a 4-atom Sn cluster on bare ZrN(100), lowest heaped or upright form by r2SCAN+rVV10 → shortest intracluster Sn–Sn distance 2.81 Å, nearest-neighbor distance to a surface N atom 2.33 Å, net Bader charge of the cluster -1.00 e, total Hirshfeld spin moment of the cluster 0.0 Bohr magnetons, cluster/support interaction energy with the isolated cluster kept at its adsorbed geometry (positive for attraction) 7.31 eV
a 4-atom Sn cluster on Rh(111), lowest flat-lying form by DFT (PBEsol) → shortest intracluster Sn–Sn distance 3.12 Å, nearest-neighbor distance to a surface Rh atom 2.59 Å, net Bader charge of the cluster 1.72 e, total Hirshfeld spin moment of the cluster 0.0 Bohr magnetons, cluster/support interaction energy with the isolated cluster kept at its adsorbed geometry (positive for attraction) 12.74 eV